First-principles data

Al5Sc4Mg(1 1 0) surface [P4/mmm, #123], 8.9 Å thin film
functional: HSE06
remark: doubtful: it includes the strain energy of another functional's geometry
E_surf: 1.2 J m-2

AuSn5Sb4 [I4/mmm], (100) surface, 8.5 Å film
functional: PET-OMAD-S (machine-learned potential)
E_surf: 0.4 J m-2

SnCu2S3(0 1 0) surface [Fdd2, #43], 17.1 Å thin film
functional: r²SCAN+SOC
remark: doubtful: it includes the strain energy of another functional's geometry
E_surf: 0.5 J m-2

BiIn(1 0 1) surface [P4/nmm, #129], 13.8 Å thin film
functional: r²SCAN
remark: doubtful: it includes the strain energy of another functional's geometry
E_surf: 0.3 J m-2

Au3InSbBi(1 0 0) surface [P21/m, #11], 14.8 Å thin film
functional: rev-vdW-DF2
remark: doubtful: it includes the strain energy of another functional's geometry
E_surf: 0.6 J m-2

NbRuNiAl [F-43m], (110) surface, 10.7 Å film
functional: LDA
remark: doubtful: it includes the strain energy of another functional's geometry
E_surf: 2.2 J m-2

Pd5Rh(1 1 0) surface [P4/mmm, #123], 7.7 Å thin film
functional: SevenNet-0 (machine-learned potential)
E_surf: 1.3 J m-2

ScKSeTe(11-20) surface [R3m, #160], 4.1 Å thin film
functional: AM05
remark: doubtful: it includes the strain energy of another functional's geometry
E_surf: 0.3 J m-2

FeCo6Ni5 [Immm], (001) surface, 10.3 Å film
functional: MEAM (force field)
E_surf: 2.0 J m-2

L12-ordered Cu3Ag(1 1 1) surface, 8.6 Å thin film
functional: PBEsol
E_surf: 1.4 J m-2

RuCr3(1 1 0) surface [P4/mmm, #123], 8.0 Å thin film
functional: r²SCAN
remark: doubtful
E_surf: 2.4 J m-2

SrV2O6 [C2/m], (110) surface, 10.0 Å film
functional: LDA
remark: doubtful: this method may have relaxed the cell to another structure than the given one
E_surf: 0.7 J m-2